H interstitial defect in amorphous InGaZnO4, cooling rate = 3 K/ps, q = -1, hydroxyl with O–Ga = 1.91 Å and O–In = 2.31 Å, next O at 2.33 Å from H
functional: DFT-r2SCAN
remark: a learned potential made the glass; this method's wavenumbers just missed their lab check
harmonic O-H stretch wavenumber: 3720 cm-1
O-H bond length: 0.967 Å
Bader charge of H: 0.56 e